First-principles data

| Crystal | Symmetry | Functional | Result |
|---|---|---|---|
| NaO3W | Pm-3m | r2SCAN+U | quadrupole coupling size (O) 1.95 MHz; highest NQR line (O) 0.585 MHz |
| Br6MgTiTl | Cc | r2SCAN+U+rVV10 | volume 31.6 Å³ per atom |
| C5H8N10 | P2_1 | HSE06 | theoretical least direct gap 4.64 eV; theoretical band gap with spin-orbit coupling 4.63 eV |
| Cs2F6GdTl | Fm-3m | HSE06 | theoretical least direct gap 6.10 eV; theoretical band gap with spin-orbit coupling 5.76 eV |
| Rb2Cd3O4 | C2/c | r²SCAN | hole mass (at 2° from the normal to the bc plane) 1.9 m_e; hole mass (along b) 3.3 m_e; hole mass (at 2° from c) 5.5 m_e |
| HO4RbSe | P2_12_12_1 | r²SCAN | electron density of states mass 0.64 m_e; effective density of conduction states at 300 K 1.3e+19 per cm³; distance to the next conduction band 0.52 eV; hole density of states mass 33 m_e; effective density of valence states at 300 K 4.7e+21 per cm³; distance to the next valence band 0.00 eV |
| Ag4Ba3 | C2/m | r²SCAN | states at the Fermi level per eV per atom of its element (Ba 5d) 0.92; states at the Fermi level per eV per atom of its element (Ag 4d) 0.028 |
| PdF5 | C2/c | r2SCAN+rVV10 | elastic constant (C11) 39.9 GPa; elastic constant (C12) 11.1 GPa; elastic constant (C13) 23.4 GPa; elastic constant (C22) 40.6 GPa; elastic constant (C23) 16.4 GPa; elastic constant (C33) 117 GPa |
| Ba2CaPt4Sb3 | P-4m2 | r2SCAN+rVV10 | states at Fermi level with spin-orbit coupling 0.44 per eV per atom |
| VCrP2 | Pmc21 | r²SCAN | largest spin moment within a sphere 2.44 μB; best other order less best altermagnet -70 meV per magnetic atom |
| Ba2BiNPt | P4/mmm | HSE06 | theoretical band gap 0.00 eV |
| B2Ru5ZnZr2 | P4/mbm | r²SCAN | mean Bader basin volume (Zr) 12.2 Å³; mean Bader basin volume (Ru) 16.3 Å³; mean Bader basin volume (Zn) 11.8 Å³; mean Bader basin volume (B) 7.7 Å³ |
| CoMn2Pd | P4/mmm | r²SCAN | quadrupole coupling size (Co) 22.5 MHz; highest NQR line (Co) 4.83 MHz; field gradient Vzz (Pd) -3.95 ×10²¹ V/m²; field gradient's asymmetry (Pd) 0.00; quadrupole coupling size (Pd) 63.0 MHz; highest NQR line (Pd) 18.9 MHz |
| NiPt2Sc | I4/mmm | r²SCAN | nearest neighbours (Ni–Pt) 2.76 Å; nearest neighbours (Sc–Pt) 2.76 Å |
| Cd2Co3O8 | P-1 | r2SCAN+U | electron mass (at 2° from a) 2.9 m_e; electron mass (at 7° from the normal to the ac plane) 9.0 m_e; electron mass (at 19° from c) 11 m_e |
| BaPdScTe3 | P2_1/m | r2SCAN+rVV10 | mean Bader basin volume (Ba) 28.0 Å³; mean Bader basin volume (Pd) 20.4 Å³; mean Bader basin volume (Sc) 11.9 Å³; mean Bader basin volume (Te) 40.7 Å³ |